DFT results

| Formula | Space group | Case | Theory | Remark | Formation energy [eV] |
|---|---|---|---|---|---|
| tetragonal barium titanium ruthenium oxide (Ba2TiRuO6) | P4/mmm | neutral Ti antisite on the Ba site (TiBa), 30-atom cell, from the pure elements | MACE-MPA-0 (machine-learned potential) | - | 1.48 |
| triclinic Sc6PtP2Se3 | P-1 | neutral vacancy on the Se sublattice (VSe) (site 2 of 2), 36-atom cell, from the pure elements | rev-vdW-DF2 | doubtful: it includes the strain energy of another functional's geometry | 4.33 |
| rhombohedral lanthanum zirconium oxide (La6ZrO12) | R-3 | neutral vacancy on the O sublattice (VO) (next to 1 Zr), 38-atom cell, from the pure elements | HSE | doubtful: it includes the strain energy of another functional's geometry | -2.10 |
| Nb3As2P | Imm2 | neutral Nb vacancy (site 2 of 4), 36-atom cell, from the pure elements | r2SCAN+SOC | doubtful: it includes the strain energy of another functional's geometry | 4.36 |
| triclinic PbCdSeTe | P1 | neutral Pb antisite on the Se site (PbSe) (next to 1 Cd and 2 Pb), 36-atom cell, from the pure elements | r2SCAN+rVV10 | doubtful: it includes the strain energy of another functional's geometry | 1.81 |
| LaAlTa2O8 | Cm | neutral O vacancy (site 4 of 8), 48-atom cell, from the pure elements | r²SCAN | - | 6.97 |
| NbW3Mo2 | P4/mmm | neutral Mo vacancy, 24-atom cell, from the pure elements | GGA-PBEsol | - | 3.68 |
| rhombohedral InGa6P3As4 | R3m | neutral P antisite on the Ga site (PGa) (site 4 of 6), 42-atom cell, from the pure elements | SOGGA11 | doubtful: it includes the strain energy of another functional's geometry | 2.50 |